Relaxed structures from a DFT study of In on Pt's site at the 1/2⟨110⟩ edge dislocation in Pt (Fm-3m)

They can include metastable forms and reference structures, such as a clean host or a free molecule. Learned potentials proposed many of the starting structures, and made any amorphous part.

The defect in the dipole's cell (InPt743), relaxed in PBEsol with the first 498 atoms held:
744
Lattice="43.3988 0 0 0.072 27.0599 2.4003 0 0 9.6012" pbc="T T T"
Pt 17.412 1.173 0.75
Pt 43.316 1.232 0.742
Pt 14.518 1.335 0.722
Pt 2.809 1.381 0.715
Pt 5.726 1.518 0.681
Pt 11.602 1.488 0.688
Pt 8.665 1.58 0.66
Pt 23.445 7.534 0.747
Pt 37.28 7.6 0.739
Pt 20.682 7.667 0.737
Pt 40.041 7.738 0.734
Pt 17.937 7.819 0.743
Pt 42.781 7.883 0.747
Pt 26.065 0.703 0.82
Pt 23.182 0.847 0.796
Pt 20.296 1.009 0.775
Pt 40.439 1.08 0.767
Pt 26.212 7.436 0.76
Pt 28.977 7.391 0.767
Pt 31.743 7.41 0.764
Pt 34.511 7.485 0.752
Pt 2.082 8.025 0.79
Pt 15.229 7.973 0.779
Pt 12.57 8.113 0.848
Pt 4.732 8.146 0.865
Pt 9.952 8.165 0.94
Pt 7.347 8.165 0.953
Pt 4.16 3.632 1.438
Pt 13.181 3.594 1.448
Pt 7.147 3.736 1.368
Pt 10.206 3.72 1.379
Pt 38.896 3.206 1.547
Pt 18.976 3.287 1.53
Pt 16.093 3.446 1.497
Pt 41.762 3.354 1.523
Pt 1.244 3.5 1.489
Pt 27.537 2.889 1.6
Pt 30.361 2.869 1.604
Pt 24.699 2.99 1.579
Pt 21.845 3.13 1.555
Pt 36.039 3.062 1.568
Pt 24.885 9.754 1.558
Pt 22.155 9.873 1.556
Pt 19.439 10.027 1.564
Pt 41.279 10.098 1.567
Pt 16.738 10.197 1.588
Pt 0.58 10.257 1.594
Pt 3.273 10.402 1.622
Pt 14.047 10.358 1.616
Pt 5.969 10.489 1.647
Pt 11.354 10.469 1.641
Pt 19.589 16.937 1.589
Pt 16.879 17.1 1.604
Pt 14.154 17.236 1.605
Pt 3.203 17.269 1.608
Pt 5.941 17.346 1.603
Pt 11.42 17.329 1.602
Pt 8.681 17.368 1.6
Pt 8.66 10.507 1.666
Pt 8.688 5.866 1.974
Pt 5.533 5.843 2.118
Pt 2.531 5.758 2.249
Pt 11.842 5.82 2.151
Pt 20.533 5.422 2.327
Pt 37.377 5.354 2.34
Pt 40.203 5.492 2.32
Pt 17.694 5.571 2.301
Pt 43.044 5.632 2.295
Pt 14.817 5.712 2.26
Pt 4.418 26.31 2.348
Pt 28.963 5.125 2.381
Pt 31.757 5.147 2.376
Pt 26.166 5.177 2.37
Pt 34.561 5.232 2.36
Pt 23.356 5.284 2.35
Pt 23.561 12.097 2.366
Pt 20.851 12.245 2.371
Pt 18.147 12.415 2.383
Pt 42.578 12.48 2.388
Pt 1.885 12.632 2.4
Pt 15.444 12.582 2.395
Pt 4.597 12.744 2.408
Pt 12.735 12.714 2.404
Pt 7.311 12.796 2.412
Pt 10.022 12.786 2.411
Pt 21.097 19.15 2.407
Pt 18.365 19.305 2.425
Pt 15.608 19.448 2.42
Pt 1.774 19.486 2.419
Pt 4.543 19.587 2.405
Pt 7.31 19.64 2.396
Pt 10.076 19.632 2.397
Pt 12.842 19.562 2.407
Pt 21.693 25.793 2.423
Pt 18.806 25.957 2.397
Pt 42.058 26.018 2.387
Pt 15.921 26.121 2.374
Pt 1.537 26.17 2.368
Pt 13.036 26.275 2.353
Pt 1.36 1.307 3.129
Pt 15.967 1.255 3.136
Pt 13.063 1.415 3.107
Pt 4.264 1.453 3.1
Pt 10.136 1.548 3.07
Pt 7.193 1.566 3.065
Pt 35.895 7.538 3.145
Pt 22.062 7.597 3.141
Pt 19.306 7.742 3.137
Pt 38.662 7.667 3.135
Pt 41.415 7.81 3.138
Pt 24.624 0.771 3.207
Pt 21.739 0.927 3.186
Pt 18.854 1.091 3.163
Pt 41.877 1.156 3.155
Pt 27.594 7.406 3.165
Pt 30.36 7.392 3.167
Pt 33.126 7.441 3.159
Pt 24.828 7.48 3.154
Pt 16.577 7.897 3.157
Pt 0.738 7.955 3.165
Pt 13.893 8.047 3.209
Pt 3.413 8.092 3.224
Pt 22.232 14.465 3.167
Pt 19.528 14.634 3.18
Pt 16.824 14.803 3.191
Pt 0.512 14.858 3.198
Pt 14.113 14.948 3.196
Pt 3.228 14.984 3.2
Pt 11.395 15.045 3.199
Pt 5.949 15.063 3.201
Pt 8.673 15.086 3.201
Pt 17.132 21.625 3.233
Pt 3.105 21.793 3.205
Pt 14.31 21.76 3.21
Pt 5.91 21.883 3.187
Pt 8.705 21.911 3.182
Pt 11.502 21.864 3.191
Pt 6.042 8.174 3.312
Pt 11.258 8.158 3.294
Pt 19.969 21.476 3.258
Pt 8.649 8.152 3.365
Pt 5.642 3.694 3.805
Pt 8.679 3.743 3.753
Pt 11.704 3.664 3.817
Pt 20.412 3.208 3.944
Pt 40.328 3.28 3.936
Pt 17.537 3.367 3.915
Pt 43.2 3.428 3.908
Pt 14.642 3.522 3.876
Pt 2.696 3.568 3.866
Pt 26.121 2.932 3.99
Pt 28.95 2.867 4.005
Pt 34.614 2.997 3.978
Pt 23.274 3.057 3.967
Pt 37.467 3.132 3.958
Pt 26.252 9.711 3.96
Pt 23.519 9.808 3.956
Pt 20.795 9.947 3.958
Pt 39.924 10.019 3.959
Pt 18.087 10.111 3.975
Pt 42.631 10.178 3.98
Pt 1.927 10.334 4.009
Pt 15.392 10.281 4.002
Pt 12.701 10.422 4.028
Pt 4.62 10.455 4.034
Pt 20.938 16.852 3.976
Pt 18.236 17.021 3.999
Pt 1.836 17.214 4.011
Pt 15.518 17.173 4.006
Pt 4.572 17.314 4.006
Pt 12.788 17.289 4.004
Pt 7.311 17.365 4.002
Pt 10.051 17.356 4.001
Pt 18.685 23.761 4.029
Pt 15.818 23.917 4.005
Pt 1.624 23.961 3.997
Pt 4.471 24.086 3.977
Pt 12.964 24.055 3.982
Pt 7.304 24.162 3.959
Pt 10.127 24.151 3.961
Pt 7.317 10.505 4.061
Pt 10.005 10.495 4.056
Pt 21.567 23.601 4.061
Pt 7.119 5.864 4.41
Pt 10.266 5.852 4.442
Pt 4.008 5.808 4.603
Pt 13.348 5.773 4.622
Pt 21.946 5.351 4.739
Pt 38.789 5.422 4.731
Pt 19.116 5.496 4.715
Pt 16.263 5.643 4.684
Pt 41.62 5.563 4.709
Pt 1.079 5.698 4.677
Pt 11.596 26.341 4.74
Pt 5.856 26.368 4.736
Pt 8.725 26.417 4.723
Pt 27.565 5.142 4.778
Pt 30.359 5.126 4.781
Pt 24.762 5.225 4.761
Pt 33.158 5.183 4.77
Pt 35.968 5.289 4.751
Pt 22.205 12.166 4.768
Pt 19.498 12.329 4.777
Pt 16.796 12.501 4.79
Pt 0.532 12.559 4.795
Pt 3.24 12.694 4.805
Pt 14.09 12.654 4.8
Pt 5.954 12.777 4.811
Pt 8.666 12.799 4.812
Pt 11.379 12.758 4.808
Pt 19.736 19.228 4.82
Pt 16.989 19.379 4.824
Pt 3.159 19.541 4.813
Pt 14.225 19.51 4.814
Pt 5.927 19.62 4.8
Pt 8.693 19.644 4.795
Pt 11.458 19.604 4.801
Pt 23.141 25.712 4.838
Pt 20.248 25.875 4.81
Pt 17.364 26.039 4.785
Pt 0.098 26.094 4.778
Pt 2.978 26.243 4.759
Pt 14.478 26.2 4.764
Pt 43.316 1.232 5.543
Pt 14.518 1.335 5.522
Pt 2.809 1.381 5.516
Pt 5.725 1.518 5.482
Pt 11.602 1.488 5.488
Pt 8.665 1.58 5.461
Pt 23.445 7.534 5.547
Pt 37.28 7.6 5.54
Pt 20.682 7.667 5.538
Pt 40.041 7.738 5.535
Pt 17.937 7.819 5.544
Pt 42.781 7.883 5.548
Pt 26.065 0.703 5.62
Pt 23.182 0.847 5.596
Pt 20.296 1.009 5.575
Pt 40.439 1.08 5.568
Pt 17.412 1.173 5.55
Pt 26.212 7.436 5.561
Pt 28.977 7.391 5.568
Pt 31.743 7.41 5.564
Pt 34.511 7.485 5.552
Pt 2.082 8.025 5.591
Pt 15.229 7.973 5.579
Pt 12.57 8.113 5.649
Pt 20.88 14.547 5.573
Pt 18.177 14.72 5.586
Pt 1.869 14.926 5.6
Pt 15.47 14.881 5.594
Pt 4.588 15.03 5.601
Pt 12.755 15.003 5.598
Pt 7.311 15.082 5.602
Pt 10.034 15.073 5.6
Pt 18.548 21.551 5.645
Pt 1.698 21.734 5.615
Pt 15.719 21.695 5.622
Pt 4.509 21.844 5.595
Pt 12.904 21.818 5.6
Pt 7.308 21.906 5.583
Pt 10.102 21.896 5.585
Pt 4.732 8.146 5.665
Pt 9.952 8.165 5.741
Pt 21.398 21.403 5.675
Pt 7.347 8.165 5.753
Pt 4.16 3.632 6.238
Pt 13.181 3.594 6.249
Pt 7.147 3.735 6.168
Pt 10.206 3.72 6.18
Pt 38.896 3.205 6.348
Pt 18.976 3.287 6.331
Pt 16.093 3.446 6.298
Pt 41.762 3.354 6.324
Pt 1.244 3.5 6.29
Pt 27.537 2.889 6.4
Pt 30.361 2.869 6.405
Pt 24.699 2.99 6.379
Pt 21.845 3.13 6.356
Pt 36.039 3.062 6.368
Pt 24.885 9.754 6.358
Pt 22.155 9.873 6.356
Pt 19.439 10.027 6.365
Pt 41.279 10.098 6.368
Pt 16.738 10.197 6.388
Pt 0.58 10.257 6.395
Pt 3.273 10.402 6.422
Pt 14.048 10.358 6.416
Pt 5.969 10.489 6.448
Pt 11.354 10.469 6.441
Pt 19.589 16.937 6.389
Pt 16.879 17.1 6.404
Pt 14.154 17.236 6.406
Pt 3.203 17.269 6.409
Pt 5.941 17.346 6.404
Pt 11.42 17.329 6.403
Pt 8.681 17.368 6.401
Pt 20.124 23.681 6.444
Pt 17.25 23.84 6.417
Pt 0.196 23.89 6.408
Pt 3.049 24.027 6.387
Pt 14.389 23.989 6.393
Pt 5.89 24.133 6.367
Pt 11.543 24.111 6.371
Pt 8.715 24.169 6.358
Pt 8.66 10.507 6.466
Pt 8.688 5.866 6.775
Pt 5.533 5.843 6.918
Pt 2.531 5.758 7.05
Pt 11.842 5.82 6.951
Pt 20.533 5.422 7.128
Pt 37.377 5.354 7.141
Pt 40.203 5.492 7.121
Pt 17.694 5.571 7.102
Pt 43.044 5.632 7.095
Pt 14.817 5.712 7.061
Pt 4.418 26.31 7.148
Pt 7.292 26.408 7.126
Pt 10.159 26.393 7.129
Pt 28.963 5.125 7.181
Pt 31.757 5.147 7.177
Pt 26.166 5.177 7.171
Pt 34.561 5.232 7.161
Pt 23.356 5.284 7.151
Pt 23.561 12.097 7.166
Pt 20.851 12.245 7.172
Pt 18.147 12.415 7.183
Pt 42.578 12.48 7.188
Pt 1.885 12.632 7.2
Pt 15.444 12.582 7.196
Pt 4.597 12.744 7.208
Pt 12.735 12.714 7.205
Pt 7.311 12.796 7.213
Pt 10.022 12.786 7.211
Pt 21.097 19.15 7.208
Pt 18.365 19.305 7.225
Pt 15.608 19.448 7.22
Pt 1.774 19.486 7.22
Pt 4.543 19.587 7.206
Pt 7.31 19.64 7.197
Pt 10.076 19.632 7.197
Pt 12.842 19.562 7.208
Pt 21.693 25.793 7.224
Pt 18.806 25.957 7.197
Pt 42.058 26.018 7.188
Pt 15.921 26.121 7.175
Pt 1.537 26.17 7.169
Pt 13.036 26.275 7.153
Pt 1.36 1.307 7.93
Pt 15.967 1.255 7.937
Pt 13.063 1.415 7.907
Pt 4.264 1.453 7.901
Pt 10.136 1.548 7.87
Pt 7.193 1.566 7.866
Pt 35.895 7.538 7.946
Pt 22.062 7.597 7.942
Pt 19.306 7.742 7.938
Pt 38.662 7.667 7.936
Pt 41.415 7.81 7.938
Pt 24.624 0.771 8.008
Pt 21.739 0.927 7.986
Pt 18.854 1.091 7.963
Pt 41.877 1.156 7.956
Pt 27.594 7.406 7.965
Pt 30.36 7.392 7.967
Pt 33.126 7.441 7.959
Pt 24.828 7.48 7.954
Pt 16.577 7.897 7.957
Pt 0.738 7.955 7.966
Pt 13.893 8.047 8.01
Pt 3.413 8.092 8.025
Pt 22.232 14.465 7.968
Pt 19.528 14.634 7.98
Pt 16.824 14.803 7.991
Pt 0.512 14.858 7.998
Pt 14.113 14.948 7.997
Pt 3.228 14.984 8.001
Pt 11.395 15.045 7.999
Pt 5.949 15.063 8.002
Pt 8.673 15.086 8.002
Pt 17.132 21.625 8.033
Pt 3.105 21.793 8.005
Pt 14.31 21.76 8.011
Pt 5.91 21.883 7.988
Pt 8.705 21.911 7.982
Pt 11.502 21.864 7.991
Pt 6.042 8.174 8.112
Pt 11.258 8.158 8.095
Pt 19.969 21.476 8.059
Pt 8.649 8.152 8.166
Pt 5.642 3.694 8.605
Pt 8.679 3.743 8.554
Pt 11.704 3.664 8.617
Pt 20.412 3.208 8.744
Pt 40.328 3.28 8.737
Pt 17.537 3.367 8.716
Pt 43.2 3.428 8.709
Pt 14.642 3.523 8.676
Pt 2.696 3.568 8.667
Pt 26.121 2.932 8.791
Pt 28.95 2.867 8.806
Pt 34.614 2.997 8.779
Pt 23.274 3.057 8.768
Pt 37.467 3.132 8.758
Pt 26.252 9.711 8.76
Pt 23.519 9.808 8.757
Pt 20.795 9.947 8.759
Pt 39.924 10.019 8.759
Pt 18.087 10.111 8.775
Pt 42.631 10.178 8.78
Pt 1.927 10.334 8.809
Pt 15.392 10.281 8.803
Pt 12.701 10.422 8.828
Pt 4.62 10.455 8.834
Pt 20.938 16.852 8.777
Pt 18.236 17.021 8.799
Pt 1.836 17.214 8.811
Pt 15.518 17.173 8.807
Pt 4.572 17.314 8.806
Pt 12.788 17.289 8.805
Pt 7.311 17.365 8.802
Pt 10.051 17.356 8.802
Pt 18.685 23.761 8.83
Pt 15.818 23.917 8.805
Pt 1.624 23.961 8.798
Pt 4.471 24.086 8.777
Pt 12.964 24.055 8.782
Pt 7.304 24.162 8.76
Pt 10.127 24.151 8.762
Pt 7.317 10.505 8.862
Pt 10.005 10.495 8.857
Pt 21.567 23.601 8.862
Pt 7.119 5.864 9.211
Pt 10.266 5.852 9.242
Pt 4.008 5.808 9.403
Pt 13.348 5.773 9.423
Pt 21.946 5.351 9.539
Pt 38.789 5.422 9.531
Pt 19.116 5.496 9.516
Pt 16.263 5.643 9.485
Pt 41.62 5.563 9.51
Pt 1.079 5.698 9.477
Pt 11.596 26.341 9.541
Pt 5.856 26.368 9.536
Pt 8.725 26.417 9.523
Pt 27.565 5.142 9.578
Pt 30.359 5.126 9.581
Pt 24.762 5.225 9.562
Pt 33.158 5.183 9.57
Pt 35.968 5.289 9.551
Pt 22.205 12.166 9.569
Pt 19.498 12.329 9.577
Pt 16.796 12.501 9.59
Pt 0.532 12.559 9.595
Pt 3.24 12.694 9.605
Pt 14.09 12.654 9.601
Pt 5.954 12.777 9.611
Pt 8.666 12.799 9.613
Pt 11.379 12.758 9.609
Pt 19.736 19.228 9.62
Pt 16.989 19.379 9.625
Pt 3.159 19.541 9.613
Pt 14.225 19.51 9.614
Pt 5.927 19.62 9.6
Pt 8.693 19.644 9.596
Pt 11.458 19.604 9.602
Pt 23.141 25.712 9.638
Pt 20.248 25.875 9.61
Pt 17.364 26.039 9.586
Pt 0.098 26.094 9.578
Pt 2.978 26.243 9.559
Pt 14.478 26.2 9.565
Pt 20.88 14.547 10.374
Pt 18.177 14.72 10.386
Pt 1.869 14.926 10.4
Pt 15.47 14.881 10.395
Pt 4.588 15.03 10.401
Pt 12.755 15.003 10.398
Pt 7.311 15.082 10.402
Pt 10.034 15.073 10.401
Pt 18.548 21.551 10.445
Pt 1.698 21.734 10.415
Pt 15.719 21.695 10.422
Pt 4.509 21.844 10.396
Pt 12.904 21.818 10.4
Pt 7.308 21.906 10.383
Pt 10.102 21.896 10.385
Pt 21.398 21.403 10.475
Pt 20.124 23.681 11.244
Pt 17.25 23.84 11.217
Pt 0.196 23.89 11.208
Pt 3.049 24.027 11.188
Pt 14.389 23.989 11.194
Pt 5.89 24.133 11.167
Pt 11.543 24.111 11.171
Pt 8.715 24.169 11.158
Pt 7.292 26.408 11.927
Pt 10.159 26.393 11.93
Pt 28.93 0.627 0.839
Pt 31.805 0.66 0.827
Pt 34.684 0.779 0.807
Pt 37.563 0.926 0.789
Pt 27.671 16.543 1.504
Pt 30.363 16.534 1.493
Pt 24.975 16.621 1.533
Pt 33.06 16.572 1.524
Pt 35.757 16.683 1.547
Pt 33.193 2.941 1.588
Pt 27.621 9.683 1.561
Pt 30.36 9.669 1.561
Pt 33.099 9.714 1.557
Pt 35.836 9.809 1.553
Pt 38.565 9.943 1.553
Pt 22.284 16.767 1.561
Pt 38.454 16.838 1.577
Pt 41.156 17.002 1.6
Pt 0.474 17.149 1.611
Pt 29.043 18.878 2.188
Pt 31.653 18.857 2.24
Pt 26.428 18.882 2.272
Pt 34.296 18.935 2.33
Pt 26.279 11.997 2.362
Pt 29.001 11.953 2.359
Pt 31.724 11.967 2.361
Pt 34.446 12.038 2.362
Pt 37.163 12.162 2.363
Pt 39.873 12.317 2.372
Pt 23.786 18.998 2.358
Pt 36.959 19.063 2.379
Pt 39.671 19.213 2.424
Pt 42.414 19.359 2.43
Pt 36.308 25.719 2.444
Pt 39.184 25.864 2.413
Pt 27.503 25.502 2.495
Pt 30.444 25.482 2.497
Pt 24.59 25.633 2.454
Pt 33.394 25.573 2.465
Pt 30.367 14.239 3.147
Pt 27.655 14.255 3.147
Pt 30.369 0.627 3.236
Pt 27.498 0.653 3.233
Pt 33.244 0.714 3.216
Pt 36.123 0.85 3.199
Pt 39.002 1.004 3.18
Pt 24.941 14.33 3.156
Pt 33.08 14.27 3.163
Pt 35.791 14.386 3.16
Pt 38.497 14.538 3.17
Pt 41.203 14.702 3.185
Pt 40.859 21.533 3.25
Pt 0.288 21.672 3.227
Pt 22.841 21.332 3.297
Pt 35.116 21.269 3.337
Pt 38.012 21.389 3.277
Pt 25.802 21.219 3.396
Pt 32.064 21.194 3.489
Pt 28.931 21.169 3.569
Pt 29.019 16.531 3.893
Pt 31.713 16.539 3.906
Pt 26.324 16.573 3.92
Pt 34.411 16.617 3.933
Pt 23.63 16.688 3.947
Pt 31.776 2.897 3.997
Pt 28.99 9.667 3.961
Pt 31.729 9.683 3.959
Pt 34.469 9.754 3.954
Pt 37.202 9.871 3.951
Pt 37.106 16.757 3.962
Pt 39.802 16.922 3.991
Pt 42.511 17.079 4.008
Pt 39.293 23.666 4.049
Pt 42.163 23.818 4.02
Pt 33.491 23.39 4.13
Pt 24.473 23.45 4.11
Pt 36.414 23.52 4.091
Pt 27.434 23.326 4.18
Pt 30.474 23.314 4.193
Pt 27.731 18.866 4.626
Pt 30.332 18.871 4.596
Pt 25.111 18.929 4.718
Pt 32.969 18.881 4.663
Pt 35.634 18.988 4.746
Pt 30.362 11.949 4.76
Pt 24.919 12.04 4.763
Pt 27.639 11.966 4.758
Pt 33.086 11.989 4.766
Pt 35.805 12.092 4.762
Pt 38.52 12.235 4.765
Pt 41.226 12.398 4.779
Pt 22.448 19.073 4.788
Pt 38.309 19.138 4.812
Pt 41.035 19.287 4.83
Pt 0.392 19.425 4.826
Pt 37.745 25.789 4.832
Pt 40.62 25.941 4.801
Pt 28.979 25.47 4.902
Pt 31.929 25.515 4.874
Pt 26.047 25.559 4.875
Pt 34.849 25.638 4.854
Pt 29.008 14.235 5.545
Pt 28.934 0.626 5.638
Pt 31.805 0.662 5.628
Pt 34.681 0.779 5.607
Pt 37.561 0.925 5.589
Pt 31.721 14.25 5.553
Pt 26.296 14.283 5.551
Pt 34.437 14.325 5.56
Pt 23.585 14.391 5.562
Pt 37.148 14.453 5.564
Pt 39.851 14.618 5.578
Pt 42.557 14.781 5.593
Pt 42.273 21.603 5.638
Pt 24.307 21.269 5.733
Pt 36.563 21.322 5.708
Pt 39.435 21.461 5.666
Pt 33.601 21.218 5.799
Pt 27.367 21.187 5.9
Pt 30.492 21.179 5.938
Pt 27.674 16.541 6.306
Pt 30.364 16.527 6.295
Pt 24.976 16.621 6.334
Pt 33.059 16.572 6.319
Pt 35.76 16.674 6.349
Pt 33.193 2.941 6.389
Pt 27.621 9.681 6.361
Pt 30.36 9.664 6.361
Pt 33.099 9.713 6.359
Pt 35.836 9.805 6.353
Pt 38.566 9.94 6.353
Pt 22.284 16.767 6.361
Pt 38.452 16.838 6.378
Pt 41.155 17.002 6.401
Pt 0.473 17.149 6.41
Pt 40.728 23.742 6.434
Pt 25.947 23.382 6.542
Pt 31.993 23.353 6.548
Pt 34.943 23.448 6.512
Pt 23.016 23.522 6.483
Pt 37.848 23.59 6.469
Pt 28.957 23.305 6.604
Pt 29.042 18.874 6.999
Pt 31.655 18.879 6.996
Pt 26.427 18.88 7.072
Pt 34.297 18.917 7.086
Pt 28.998 11.942 7.157
Pt 26.277 11.995 7.162
Pt 31.724 11.962 7.162
Pt 34.446 12.037 7.164
Pt 37.167 12.148 7.161
Pt 39.874 12.315 7.172
Pt 23.786 18.997 7.157
Pt 36.955 19.061 7.193
Pt 39.667 19.212 7.225
Pt 42.413 19.357 7.228
Pt 36.292 25.71 7.241
Pt 39.18 25.864 7.215
Pt 27.513 25.5 7.291
Pt 30.455 25.476 7.297
Pt 24.592 25.633 7.254
Pt 33.386 25.57 7.268
Pt 27.651 14.249 7.948
Pt 30.358 14.22 7.943
Pt 30.367 0.631 8.037
Pt 27.494 0.657 8.033
Pt 33.244 0.716 8.018
Pt 36.122 0.851 7.997
Pt 39 1.001 7.979
Pt 24.94 14.329 7.956
Pt 33.078 14.286 7.954
Pt 35.799 14.368 7.956
Pt 38.5 14.533 7.97
Pt 41.203 14.701 7.986
Pt 40.86 21.531 8.05
Pt 0.289 21.671 8.026
Pt 22.841 21.331 8.097
Pt 35.073 21.266 8.145
Pt 38.003 21.387 8.083
Pt 25.806 21.219 8.196
Pt 31.96 21.23 8.282
Pt 28.942 21.172 8.371
Pt 29.021 16.524 8.694
Pt 31.708 16.54 8.704
Pt 26.324 16.57 8.719
Pt 34.411 16.616 8.732
Pt 23.629 16.687 8.747
Pt 31.776 2.897 8.799
Pt 28.99 9.665 8.763
Pt 31.73 9.683 8.761
Pt 34.468 9.756 8.757
Pt 37.202 9.869 8.753
Pt 37.105 16.753 8.763
Pt 39.804 16.919 8.79
Pt 42.513 17.077 8.807
Pt 39.291 23.664 8.846
Pt 42.163 23.817 8.819
Pt 24.474 23.449 8.909
Pt 33.464 23.388 8.939
Pt 36.399 23.515 8.883
Pt 27.436 23.327 8.977
Pt 30.451 23.335 9.019
Pt 27.725 18.866 9.427
Pt 30.347 18.871 9.389
Pt 25.109 18.93 9.52
In 32.985 18.931 9.457
Pt 30.362 11.95 9.561
Pt 24.919 12.04 9.565
Pt 27.64 11.965 9.561
Pt 33.085 11.999 9.563
Pt 35.805 12.093 9.564
Pt 38.518 12.235 9.566
Pt 41.226 12.398 9.58
Pt 35.628 18.985 9.557
Pt 22.451 19.073 9.588
Pt 38.326 19.135 9.612
Pt 41.046 19.286 9.63
Pt 0.393 19.425 9.626
Pt 37.738 25.785 9.626
Pt 40.619 25.94 9.6
Pt 28.967 25.48 9.708
Pt 31.924 25.518 9.686
Pt 26.046 25.56 9.673
Pt 34.843 25.638 9.651
Pt 29.011 14.238 10.346
Pt 26.297 14.283 10.352
Pt 31.722 14.257 10.351
Pt 34.435 14.332 10.358
Pt 23.586 14.391 10.362
Pt 37.145 14.457 10.364
Pt 39.851 14.618 10.378
Pt 42.557 14.781 10.393
Pt 42.277 21.605 10.439
Pt 24.305 21.269 10.532
Pt 36.559 21.323 10.497
Pt 39.441 21.46 10.462
Pt 33.571 21.268 10.649
Pt 27.363 21.187 10.697
Pt 30.492 21.176 10.775
Pt 40.73 23.742 11.232
Pt 25.942 23.381 11.342
Pt 23.015 23.523 11.283
Pt 34.977 23.473 11.312
Pt 37.858 23.589 11.263
Pt 28.941 23.307 11.413
Pt 31.973 23.359 11.379
